## SnPb7S2Se4Te2 [I4/mmm]
PET-MAD-S 1.6 (machine-learned potential) results
remark: doubtful: the cell and its end members may not have kept one structure
ΔH$_{mix}$ relative to Sn$_4$SSe$_2$Te (P4/mmm) and Pb$_4$SSe$_2$Te (P4/mmm): 8.087 meV atom⁻¹

## Sn$_3$PbSSe$_2$Te [I4/mmm]
r2SCAN+SOC results
remark: doubtful: it includes the strain energy of another functional's geometry
ΔH$_{mix}$ relative to Sn$_4$SSe$_2$Te (P4/mmm) and Pb$_4$SSe$_2$Te (P4/mmm): 0.727 meV atom⁻¹